DFT results

rev-vdW-DF2 run on Mo(HI)NI3 adsorbed on the Mo/N-terminated (001) surface of β-Mo2N (remark: a bond is so stretched that an adsorbate may be little more than its pieces; close to its periodic image, so may depend on the cell's size; some starts fell apart, so it may be short-lived) finished: shortest bond from adsorbate Mo to surface N = 2.19 Å, shortest bond from adsorbate Mo to surface Mo = 2.68 Å, shortest bond from adsorbate I to surface Mo = 2.86 Å, shortest bond from adsorbate N to surface Mo = 2.02 Å, longest Mo-I bond length within the adsorbate = 2.91 Å, I-H bond length within the adsorbate = 1.65 Å